Relaxed structures from a DFT study of a neutral P atom on C's site in H-covered diamond(111)

They can include metastable forms, forms that only their symmetry keeps from distorting, and reference structures, such as a clean host or a free molecule. Many lattices were held, and may come from another functional. Learned potentials proposed many of the starting structures, and made any amorphous part.

A slab (191 C, 32 H and 1 P atoms, net moment 1 μB), relaxed in r2SCAN+rVV10 with the first 48 atoms held:
224
Lattice="10.0618 0 0 -5.0309 8.7138 0 0 0 25" pbc="T T F"
H 1.258 0.726 6
H 3.773 0.726 6
H 6.289 0.726 6
H 8.804 0.726 6
H 0 2.905 6
H 2.515 2.905 6
H 5.031 2.905 6
H 7.546 2.905 6
H -1.258 5.083 6
H 1.258 5.083 6
H 3.773 5.083 6
H 6.289 5.083 6
H -2.515 7.261 6
H 0 7.261 6
H 2.515 7.261 6
H 5.031 7.261 6
C 1.258 0.726 7.08
C 3.773 0.726 7.08
C 6.289 0.726 7.08
C 8.804 0.726 7.08
C 0 2.905 7.08
C 2.515 2.905 7.08
C 5.031 2.905 7.08
C 7.546 2.905 7.08
C -1.258 5.083 7.08
C 1.258 5.083 7.08
C 3.773 5.083 7.08
C 6.289 5.083 7.08
C -2.515 7.261 7.08
C 0 7.261 7.08
C 2.515 7.261 7.08
C 5.031 7.261 7.08
C 0 0 7.594
C 2.515 0 7.594
C 5.031 0 7.594
C 7.546 0 7.594
C -1.258 2.179 7.594
C 1.258 2.179 7.594
C 3.773 2.179 7.594
C 6.289 2.179 7.594
C -2.515 4.357 7.594
C 0 4.357 7.594
C 2.515 4.357 7.594
C 5.031 4.357 7.594
C -3.773 6.535 7.594
C -1.258 6.535 7.594
C 1.258 6.535 7.594
C 3.773 6.535 7.594
C 7.545 0 9.14
C 1.239 2.189 9.115
C 3.79 2.189 9.115
C 6.291 2.179 9.14
C 8.799 2.179 9.14
C -0.004 4.36 9.141
C 2.514 4.362 9.14
C 5.032 4.36 9.14
C 7.545 4.357 9.141
C -1.258 6.532 9.14
C 1.257 6.536 9.141
C 3.772 6.536 9.141
C 6.286 6.532 9.14
C -2.517 8.693 9.115
C 0.003 8.711 9.14
C 5.025 8.711 9.14
C 2.514 1.452 9.523
C -0.01 1.449 9.657
C 5.038 1.449 9.657
C 7.545 1.451 9.66
C -1.26 3.631 9.66
C 1.255 3.64 9.657
C 3.773 3.64 9.657
C 6.288 3.631 9.66
C -2.517 5.808 9.66
C 0 5.81 9.66
C 2.514 5.812 9.659
C 5.028 5.81 9.66
C -3.782 7.982 9.656
C -1.252 7.982 9.657
C 1.259 7.986 9.659
C 3.769 7.986 9.659
C -0.044 1.45 11.212
C 5.07 1.45 11.212
P 2.513 1.452 11.214
C 7.544 1.451 11.209
C -1.264 3.632 11.209
C 6.289 3.633 11.209
C 1.236 3.668 11.212
C 3.789 3.668 11.212
C -2.519 5.805 11.209
C -0.002 5.809 11.209
C 2.512 5.815 11.207
C 5.027 5.809 11.209
C -3.799 7.952 11.212
C -1.238 7.952 11.212
C 1.26 7.984 11.207
C 3.765 7.984 11.207
C 6.306 0.724 11.727
C 8.781 0.724 11.727
C -0.011 2.909 11.731
C 5.036 2.909 11.731
C 7.543 2.905 11.726
C -1.261 5.082 11.727
C 1.246 5.1 11.727
C 3.779 5.101 11.727
C 6.286 5.083 11.727
C 0.008 7.244 11.727
C 5.017 7.245 11.727
C -2.519 7.252 11.731
C 2.512 7.261 11.726
C 1.133 0.655 11.779
C 3.893 0.655 11.779
C 2.512 3.045 11.779
C 1.23 0.712 13.308
C 3.792 0.712 13.308
C 6.289 0.724 13.277
C 8.794 0.725 13.277
C -0.01 2.906 13.275
C 2.511 2.931 13.308
C 5.03 2.906 13.275
C 7.541 2.905 13.271
C -1.264 5.082 13.271
C 1.251 5.087 13.277
C 3.77 5.087 13.277
C 6.284 5.082 13.271
C -2.52 7.255 13.275
C -0.002 7.256 13.277
C 2.511 7.261 13.273
C 5.023 7.256 13.277
C 1.245 2.182 13.796
C 3.776 2.182 13.796
C 6.286 2.178 13.789
C 8.796 2.178 13.789
C -0.007 4.358 13.789
C 2.51 4.372 13.81
C 5.027 4.358 13.789
C 7.541 4.356 13.786
C -1.262 6.532 13.789
C 1.254 6.535 13.792
C 3.767 6.535 13.792
C 6.282 6.532 13.789
C -2.52 8.704 13.796
C 0.009 8.705 13.81
C 2.51 8.711 13.792
C 5.012 8.705 13.81
C 1.249 2.178 15.337
C 3.769 2.178 15.337
C 6.283 2.177 15.332
C 8.796 2.177 15.332
C -0.008 4.356 15.332
C 2.509 4.363 15.344
C 5.025 4.356 15.332
C 7.54 4.355 15.33
C -1.264 6.533 15.332
C 1.252 6.534 15.337
C 3.766 6.534 15.337
C 6.282 6.533 15.332
C -2.522 8.71 15.337
C 0 8.709 15.344
C 2.509 8.711 15.337
C 5.018 8.709 15.344
C -0.01 1.451 15.849
C 2.509 1.451 15.846
C 5.027 1.451 15.849
C 7.54 1.451 15.847
C -1.265 3.63 15.845
C 1.25 3.632 15.849
C 3.768 3.632 15.849
C 6.282 3.629 15.845
C -2.522 5.807 15.845
C -0.007 5.808 15.847
C 5.024 5.808 15.847
C -3.782 7.984 15.849
C -1.263 7.984 15.849
C 2.509 5.811 15.855
C 1.254 7.985 15.855
C 3.764 7.985 15.855
C -0.008 1.451 17.397
C 2.508 1.45 17.394
C 5.024 1.451 17.397
C 7.539 1.451 17.396
C -1.266 3.629 17.393
C 1.25 3.629 17.397
C 3.767 3.629 17.397
C 6.282 3.629 17.393
C -2.523 5.807 17.393
C -0.008 5.807 17.396
C 2.508 5.809 17.403
C 5.024 5.807 17.396
C -3.78 7.985 17.397
C -1.265 7.985 17.397
C 1.252 7.985 17.402
C 3.765 7.985 17.402
C 1.25 0.724 17.883
C 3.766 0.724 17.882
C 6.282 0.725 17.886
C 8.797 0.725 17.886
C -0.008 2.903 17.883
C 2.508 2.903 17.883
C 5.024 2.903 17.883
C 7.539 2.903 17.882
C -1.266 5.081 17.882
C 1.25 5.081 17.886
C 3.767 5.081 17.886
C 6.282 5.081 17.882
C -2.523 7.259 17.883
C -0.008 7.259 17.886
C 2.508 7.26 17.893
C 5.024 7.259 17.886
H 1.252 0.725 18.987
H 3.765 0.725 18.987
H 6.283 0.729 18.991
H 8.797 0.729 18.991
H -0.009 2.904 18.988
H 2.509 2.902 18.987
H 5.027 2.904 18.988
H 7.54 2.905 18.986
H -1.266 5.08 18.986
H 1.248 5.08 18.991
H 3.771 5.08 18.991
H 6.284 5.08 18.986
H -2.522 7.257 18.988
H -0.01 7.258 18.991
H 2.509 7.26 18.998
H 5.028 7.257 18.991

A slab (191 C, 31 H and 1 P atoms), relaxed in r2SCAN+rVV10 with the first 48 atoms held:
223
Lattice="10.0618 0 0 -5.0309 8.7138 0 0 0 25" pbc="T T F"
H 1.258 0.726 6
H 3.773 0.726 6
H 6.289 0.726 6
H 8.804 0.726 6
H 0 2.905 6
H 2.515 2.905 6
H 5.031 2.905 6
H 7.546 2.905 6
H -1.258 5.083 6
H 1.258 5.083 6
H 3.773 5.083 6
H 6.289 5.083 6
H -2.515 7.261 6
H 0 7.261 6
H 2.515 7.261 6
H 5.031 7.261 6
C 1.258 0.726 7.08
C 3.773 0.726 7.08
C 6.289 0.726 7.08
C 8.804 0.726 7.08
C 0 2.905 7.08
C 2.515 2.905 7.08
C 5.031 2.905 7.08
C 7.546 2.905 7.08
C -1.258 5.083 7.08
C 1.258 5.083 7.08
C 3.773 5.083 7.08
C 6.289 5.083 7.08
C -2.515 7.261 7.08
C 0 7.261 7.08
C 2.515 7.261 7.08
C 5.031 7.261 7.08
C 0 0 7.594
C 2.515 0 7.594
C 5.031 0 7.594
C 7.546 0 7.594
C -1.258 2.179 7.594
C 1.258 2.179 7.594
C 3.773 2.179 7.594
C 6.289 2.179 7.594
C -2.515 4.357 7.594
C 0 4.357 7.594
C 2.515 4.357 7.594
C 5.031 4.357 7.594
C -3.773 6.535 7.594
C -1.258 6.535 7.594
C 1.258 6.535 7.594
C 3.773 6.535 7.594
C -0.001 0 9.135
C 2.514 0 9.135
C 5.03 0 9.135
C 7.545 0 9.135
C -1.258 2.178 9.135
C 1.257 2.178 9.136
C 3.772 2.179 9.136
C 6.288 2.178 9.135
C -0.001 4.357 9.136
C 2.515 4.357 9.136
C 5.03 4.357 9.135
C 7.545 4.357 9.135
C -1.259 6.535 9.135
C 1.257 6.535 9.135
C 3.772 6.535 9.135
C 6.288 6.535 9.135
C -0.001 1.452 9.65
C 5.029 1.452 9.65
C 7.545 1.452 9.649
C -1.259 3.63 9.65
C 6.287 3.63 9.65
C -2.517 5.809 9.649
C -0.001 5.809 9.65
C 2.514 5.809 9.65
C 5.029 5.809 9.65
C -3.775 7.988 9.65
C -1.259 7.988 9.65
C 1.257 7.988 9.649
C 3.772 7.988 9.649
C 2.514 1.453 9.65
C 1.257 3.63 9.65
C 3.772 3.631 9.65
C -0.002 1.452 11.193
C 2.513 1.453 11.194
C 5.028 1.452 11.193
C 7.544 1.452 11.191
C -1.26 3.63 11.192
C 1.256 3.63 11.194
C 3.77 3.63 11.194
C 6.286 3.63 11.192
C -2.518 5.809 11.191
C -0.002 5.809 11.192
C 2.513 5.808 11.193
C 5.028 5.809 11.192
C -3.776 7.988 11.192
C -1.26 7.988 11.192
C 1.255 7.987 11.191
C 3.771 7.987 11.191
C 1.255 0.727 11.708
C 3.77 0.727 11.708
C 6.286 0.726 11.706
C 8.801 0.726 11.706
C -0.002 2.904 11.708
C 2.513 2.904 11.71
C 5.027 2.904 11.708
C 7.544 2.904 11.706
C -1.26 5.082 11.705
C 1.256 5.082 11.708
C 3.77 5.082 11.708
C 6.285 5.082 11.705
C -2.518 7.262 11.705
C -0.002 7.261 11.706
C 2.513 7.261 11.706
C 5.028 7.261 11.705
C 6.285 0.725 13.246
C 8.8 0.725 13.246
C 7.542 2.904 13.246
C -1.261 5.082 13.245
C 6.284 5.082 13.245
C -2.519 7.261 13.244
C -0.004 7.261 13.246
C 2.512 7.261 13.246
C 5.027 7.261 13.246
C 1.254 0.727 13.25
C 3.769 0.727 13.25
C -0.003 2.903 13.25
C 2.512 2.904 13.254
C 5.026 2.904 13.25
C 1.255 5.081 13.25
C 3.768 5.081 13.25
C 2.511 0 13.761
C 5.027 0 13.76
C 10.057 0 13.759
C 1.255 2.178 13.769
C 3.768 2.179 13.769
C 6.284 2.177 13.76
C 8.8 2.177 13.76
C -0.004 4.356 13.761
C 2.511 4.354 13.769
C 5.026 4.356 13.761
C 7.542 4.356 13.756
C -1.262 6.534 13.756
C 1.254 6.534 13.76
C 3.768 6.534 13.759
C 6.285 6.534 13.756
C 2.511 8.713 13.759
C 1.254 2.178 15.317
C 3.768 2.178 15.318
C 6.285 2.177 15.298
C 8.799 2.177 15.298
C -0.006 4.357 15.3
C 2.511 4.355 15.317
C 5.028 4.356 15.3
C 7.542 4.357 15.292
C -1.263 6.534 15.292
C 1.253 6.535 15.298
C 3.769 6.535 15.298
C 6.285 6.534 15.292
C -2.52 8.711 15.3
C -0.004 8.712 15.298
C 2.511 8.713 15.298
C 5.026 8.712 15.298
C 2.511 1.448 15.832
C -0.006 1.45 15.815
C 5.027 1.45 15.816
C 7.542 1.451 15.809
C -1.266 3.63 15.806
C 1.251 3.631 15.832
C 3.771 3.631 15.832
C 6.288 3.631 15.806
C -2.52 5.808 15.805
C -0.007 5.811 15.806
C 2.511 5.809 15.815
C 5.029 5.811 15.806
C -3.779 7.983 15.806
C -1.261 7.983 15.806
C 1.253 7.987 15.81
C 3.768 7.987 15.809
C -1.281 3.631 17.349
C 6.303 3.632 17.349
C -0.015 5.823 17.349
C 5.038 5.824 17.348
C -3.786 7.969 17.349
C -1.254 7.969 17.349
C -0.01 1.448 17.359
C 2.511 1.361 17.383
C 5.033 1.448 17.36
C 7.542 1.451 17.355
C 1.176 3.675 17.383
C 3.847 3.675 17.383
C -2.52 5.808 17.352
C 2.511 5.815 17.359
C 1.253 7.987 17.355
C 3.768 7.987 17.355
C 1.237 0.68 17.849
C 3.786 0.68 17.849
C 6.287 0.723 17.844
C 8.797 0.723 17.844
C -0.051 2.912 17.849
C 5.074 2.911 17.849
C 7.542 2.907 17.838
C -1.268 5.085 17.838
C 1.223 5.118 17.849
C 3.8 5.119 17.849
C 6.29 5.085 17.838
C -2.52 7.254 17.838
C -0.007 7.258 17.838
C 2.511 7.264 17.844
C 5.029 7.259 17.838
P 2.512 2.904 18.281
H 6.29 0.722 18.95
H 8.795 0.722 18.95
H 7.543 2.911 18.944
H -1.265 5.084 18.944
H 6.288 5.084 18.944
H -2.52 7.256 18.945
H -0.011 7.256 18.945
H 5.034 7.256 18.945
H 1.223 0.663 18.955
H 3.801 0.662 18.955
H -0.073 2.908 18.954
H 5.097 2.908 18.955
H 1.215 5.14 18.955
H 3.808 5.14 18.954
H 2.511 7.266 18.95
